According to transition-state theory on rev-vdW-DF2//r2SCAN+rVV10, the reaction [C2H3O2]* + Mo(C6H6)2 → [C2H3O2]Mo(C6H6)* + C6H6 at a full inhibitor layer of acetic acid (bound by AcOH → C2H3O2* + ½ H2; 7.4 per nm²), less one molecule per cell, on bare W(110) surface (surface cell area 1.48 nm², p = 10 Pa) (remark: not checked against measurements; a lower path may exist; from a constrained structure, not a true saddle; the top may be a constrained point on the way into the layer; the true top may be higher; with estimated vibrations) has an Arrhenius Ea of the reaction from the adsorbed state at 250 °C of 2.98 eV and a log10(k/s⁻¹) from the adsorbed state at 250 °C of -16.7.